Simulation summary

With r2SCAN ΔSCF on r2SCAN+rVV10 geometries, we obtain for a surface Si atom (bonded to 3 Si, and to O of the adsorbate; 2.6 Å below the adsorbate-free surface's top heavy atom; one of 3 alike) beside reacted RuO4 (split into O2Ru (on Si) and 2 × O (on Si)) on 2×1-reconstructed Si(100) slab with both atoms of every dimer singly H-terminated (adsorbate coverage of 0.85 per nm²) (remark: its lab check passed, but had no case like this; other products may be lower) a Si 2p3/2 BE (vs. E_vac of the adsorbate-free surface, one-point calibration to experiment) of 104.56 eV, a Si 2p3/2 binding energy shift relative to the substrate peak of 0.71 eV, an initial-state contribution to the Si 2p3/2 core-level shift relative to the substrate peak of 0.48 eV and a final-state contribution to the Si 2p3/2 core-level shift relative to the substrate peak of 0.23 eV.

With ωB97M-V//ωB97X-D3(BJ), we obtain for the dissociation of PtOBr⁻ into PtBr⁻ and O in the gas phase (remark: not checked against measurements; includes a large, rough spin-orbit shift) a dissociation energy at 0 K of 5.06 eV.

With r²SCAN, we obtain for interstitial C (C_{i}) in trigonal Al3Cu2 (space group P-3m1, #164) an Ω_rel (supercell size: 180 sites) of 11.4 Å³, a minimum interatomic distance between the defect atom and Al of 1.92 angstrom and a Bader charge of the C defect atom of -2.82 e.

With PBE0-D3(BJ)//ωB97X-D3(BJ), we obtain for the gas-phase electron-impact dissociative ionization e + CdF2 → CdF⁺ + F + 2e (remark: not checked against measurements) a thermodynamic threshold energy at 0 K of 13.35 eV.